DFT results

SiH3(NiPr2) on clean InP(110), molecularly adsorbed at 0.68 per nm²; r2SCAN+rVV10; E_def(surface): 0.26 eV; distortion energy of the adsorbate, E_dist,ads: 0.28 eV; interaction term of the adsorption energy, with adsorbate and surface in their deformed geometries: -1.40 eV; non-local van der Waals contribution to the adsorption energy: -0.54 eV
SiH2(NHtBu)2 adsorbed on bare monoclinic ZrO2(-111), coverage 0.75 per nm², intact; r2SCAN+rVV10; E_def(surface): 0.56 eV; distortion energy of the adsorbate, E_dist,ads: 2.23 eV; interaction term of the adsorption energy, with adsorbate and surface in their deformed geometries: -5.12 eV; non-local van der Waals contribution to the adsorption energy: -0.85 eV
Ta(NtBu)(NEt2)3 adsorbed on bare Mo(110), molecularly adsorbed at 0.65 per nm²; r2SCAN+rVV10; E_def(surface): 0.68 eV; distortion energy of the adsorbate, E_dist,ads: 6.35 eV; interaction term of the adsorption energy, with adsorbate and surface in their deformed geometries: -10.53 eV; non-local van der Waals contribution to the adsorption energy: -2.00 eV
AlCl3 on clean Ge(111)-(2×2) with adatoms and rest atoms, molecularly adsorbed at 0.60 per nm²; r2SCAN+rVV10; E_def(surface): 0.26 eV; distortion energy of the adsorbate, E_dist,ads: 0.58 eV; interaction term of the adsorption energy, with adsorbate and surface in their deformed geometries: -2.49 eV; non-local van der Waals contribution to the adsorption energy: -0.31 eV; ΔZPVE upon adsorption: 0.01 eV; maximum adsorbate vibrational wavenumber (harmonic approximation): 514 cm^-1